Calculated properties

DFT-r2SCAN gives RuAuZn2 (P4/mmm) a volume of 14 Å³ per atom.

DFT-r2SCAN predicts that ScAsSe (Pnma) has a volume of 20 Å³ per atom.